* orthorhombic CsTlSbF₅ (space group No. 63): DFT-r2SCAN energy above the convex hull 16 meV per atom, cohesive energy Ec 3.74 eV/atom, ρ_calc 5.62 g/cm^3, formation energy with SOC -2.496 eV/atom